Calculated properties

r2SCAN+rVV10 gives GeSiC3 in R3m an average DOS within approximately ±0.2 eV of the Fermi level of 0.118 states/eV per atom.
LDA gives TaCoSi in F-43m a minimum optical phonon frequency ω_min at the Γ point (imaginary modes negative) of 275.6 cm⁻¹.
PET-OMat-S (machine-learned potential) gives rhombohedral TlInMnSnI6 in R3 a minimum optical phonon frequency ω_min at the Γ point (imaginary modes negative) of 29.55 cm⁻¹.
r2SCAN+SOC predicts that SrInSn4 in Immm has an average DOS within approximately ±0.2 eV of the Fermi level of 0.377 states/eV per atom.
MGGAC gives rhombohedral Ta3WB3 in R3m an average DOS within approximately ±0.2 eV of the Fermi level of 0.370 states/eV per atom.
LDA predicts that cubic HfFe4Al in F-43m (moments aligned in the same direction) has a net spin moment of 0.9 μ_B/atom.
SevenNet-l3i5 (machine-learned potential) gives SnPtO4 in P2/m (remark: doubtful) a cell volume per atom of 12 Å3/atom.
LDA gives tetragonal ScPtCo2 in P4/mmm (moments alternating up-down-up-down) an average DOS within approximately ±0.4 eV of the Fermi level of 1.427 states/eV per atom, a largest atomic spin magnetic moment of 0.502 μB and an energy relative to the state initialized with parallel spins of 11.58 meV per Co atom.
SevenNet-0 (machine-learned potential) predicts that monoclinic Mn2PdNi6 in C2/m has a cell volume per atom of 12 Å3/atom.
PBEsol gives tetragonal Ti2RuNiBi2 in I-42d (in the unit cell of Zr2RuNiBi2) an elastic stiffness c33 of 147.6 GPa, an elastic stiffness c44 of 35.25 GPa, a Voigt-Reuss-Hill Poisson ratio ν_VRH of 0.303, a longitudinal sound speed in the polycrystalline material of 3.905 km/s, a shear sound speed (polycrystalline) of 2.075 km/s and an elastic Debye temperature θ_D of 251.6 K.
PBEsol gives orthorhombic Ag2Sn in Cmcm (in the unit cell of Ag2Al) a bulk elastic modulus of 210 GPa.
r2SCAN predicts that orthorhombic ZrNb2Pt in Ama2 (under 6 GPa pressure) has a longest Zr bond length in the first coordination shell of 3.216 Å and a volume strain ε_V of -2.910 %.